## monoclinic Al8Mo3 [C2/m], Mo_Al–V_Al defect complex, angle between the a and c axes of 101°
PBEsol results
remark: the same calculation in r2SCAN missed its lab check on diffusion in compounds; a lower path may exist
activation energy for migration along [100]: 2.36 eV
Q_a (E_f + E_m), stoichiometric crystal at 300 °C: 5.01 eV
E_m (∥ a) from the lowest metastable minimum on the path: 1.85 eV
migration energy along the b axis: 1.77 eV
E_f + E_m for diffusion along [010], stoichiometric crystal at 300 °C: 4.43 eV
E_m (∥ b) from the lowest metastable minimum on the path: 1.44 eV

## anatase TiO2 [I41/amd], W migration by the vacancy mechanism, path: the lowest for long-range travel along one line, on Ti's site, paired with a vacancy of Ti, charge -2
r2SCAN results
remark: not checked against measurements
activation barrier for hopping: 2.73 eV
activation volume for migration (positive when the barrier increases with pressure): 2.0 Å³
slope of migration energy vs. tensile biaxial strain in the (001) plane: 234 meV/%
minimum strain derivative of the migration barrier over orientations, uniaxial stress along [100] (tensile strain positive): 69 meV/%
highest change in migration barrier per unit tensile strain over all orientations, uniaxial stress along [100]: 120 meV/%